Calculated properties

decomposition of SiHCl3* to SiHCl2* + Cl* over silicon-terminated NbSi2(10-12) with preadsorbed bromine (6.5 atoms/nm²), supercell area of 1.53 nm²
functional: RPBE//rev-vdW-DF2
remark: the surface itself rearranges; the layer rearranges into a higher form than its reference, and a lower one may exist; the clean surface's value is doubtful; it binds differently on the clean surface
change in transition-state energy from the clean surface, with both energies relative to the gas: 3.43 eV

tetragonal N2TaTi in I41/amd, Ga diffusing by the vacancy mechanism, alloy with ordered site occupancy, diffusing atom at a N lattice site, forming a pair with a missing N atom
functional: RPBE on r2SCAN geometries
remark: not checked against measurements
solute–vacancy binding energy (positive = attractive): 0.51 eV

amorphous Ga2O3, O atom (bonded to 3 Ga; 2.51 Å from the defect) at an O vacancy with one H 3.0 Å away (charge -1; as H on metal; the missing O was bonded to 3 Ga; the metals nearest to the vacant site are Ga at 1.0 Å, Ga at 1.8 Å, Ga at 2.5 Å, Ga at 3.0 Å and Ga at 3.2 Å)
functional: DFT (r2SCAN)
remark: such values missed their lab check; a learned potential made the glass; metals trap two of the electrons; includes a lasting rearrangement of the glass
C_Q (e²qQ/h) of ¹⁷O: 6.21 MHz
asymmetry parameter of the nuclear quadrupole interaction: 0.10

alpha-quartz GeO2, Al incorporated on the Ge sublattice paired with F incorporated on the O sublattice, charge 0, atom: F with 1 Ge at 1.82 Å and 1 Al at 1.87 Å, part of the defect
functional: PBEsol ΔSCF on r2SCAN geometries
remark: such values missed their lab check, which had only other elements
F 1s core-level shift with respect to F_O in the +1 charge state: -0.58 eV